Compound  Symmetry  System  Functional  Remark  Result
CdO2Sn  Pmn2_1, #31  -0.75% uniaxial deformation along [010]  LDA  doubtful: the gap is so narrow that the bands may be crossed or inverted  calculated smallest direct gap 0.357 eV
C4H4O2  P2_1, #4  under 1.5 GPa pressure  PBEsol+D3(BJ)  -  calculated smallest direct gap 3.409 eV
Cd3HgS4  Amm2, #38  (010) plane strained biaxially by +1.5%  PBEsol  -  calculated smallest direct gap 0.616 eV
Y3TaO7  Cmcm  +2.25% shear strain between [001] and [100]  HSE06  -  calculated smallest direct gap 5.258 eV; energy relative to the unstrained cell 2.174 meV/atom; shear stress 2.364 GPa